First-principles data

## hydroxylated wurtzite ZnO(0001), with 5.6 bridging OH per nm², C atom (bonded to 2 H and C, and to Zn of the surface) of intact adsorbed C2H4, coverage 0.92 per nm²
HSE06 ΔSCF on r2SCAN+rVV10 geometries results
remark: the slab has an unscreened polarization field; the slab's own field lowers the top's lines by roughly 0.2 eV against the substrate's; a bond of the surface opens
core-level C 1s binding energy (from the vacuum level of the adsorbate-free surface, calibrated to one measured line): 286.50 eV

## clean W(110), C atom (in CH3N; bonded to 3 H and N) of the adsorbed product of the step NMe2* → NMe* + CH3* (earlier: NMe2 is adsorbed alone), coverage 0.88 × 10¹⁴ cm⁻²
RPBE ΔSCF on r2SCAN+rVV10 geometries results
remark: its lab check passed, but had no case like this; the product may have lower forms
core-level C 1s binding energy (from the Fermi level, calibrated to one measured line): 285.24 eV